DFT results

Within r²SCAN on r²SCAN+rVV10 geometries, a surface N atom (bonded to 2 H and Si, and to Ga of the adsorbate; donating an H bond to N; level with the adsorbate-free surface's top heavy atom) beside intact adsorbed GaEt3 on β-Si₃N₄(0001) surface with 6.0 NH₂ and 6.0 NH groups per nm² (coverage 0.67 per nm²) is found to have a ground-state Bader charge of N of -1.60 e and a Bader charge on core-ionised N, counting the hole's positive charge of -1.45 e.